Calculated properties

Sc3Zr2N4 (R-3m)
functional: AM05
electronic DOS in a window of about ±0.2 eV centered on the Fermi energy: 0.330 states/eV per atom

cubic perovskite MnTlF₃, uniaxial [001] strain of +2%
functional: TASK
me*: 0.51 m_e

Ti4Ir2Co (R-3m)
functional: DFT (PBEsol)
net magnetic moment μ: 0.06 μB per atom

PdPtIr₂ (P4/mmm)
functional: HSE06 hybrid DFT
electronic DOS in a window of about ±0.2 eV centered on the Fermi energy: 0.842 states/eV per atom
mean carrier speed at the Fermi energy: 4.958 10⁵ m/s
polycrystalline shear modulus in the Voigt-Reuss-Hill approximation: 145.7 GPa
VRH Young's modulus: 377.1 GPa
elastic tensor component C11: 474.3 GPa
elastic tensor component C12: 195.2 GPa

Sn₃TaSSe₇ (P3m1)
functional: r2SCAN+D3(BJ)-ATM
formation energy per atom: -0.54 eV/atom

Ni (Fm-3m), +0.5% biaxial strain in the (110) plane
functional: ADP (force field)
strain energy: 0.610 meV/atom
⟨σ∥⟩ (tension positive): 1.782 GPa

α-GaAgO₂
functional: DFT-LDA
remark: doubtful: it includes the strain energy of another functional's geometry
formation energy per atom: -1.50 eV/atom

SrBaGe₄ (P2/m), lattice parameters set to BaSrSi₄ values
functional: r2SCAN meta-GGA
calculated E_gap: 0.00 eV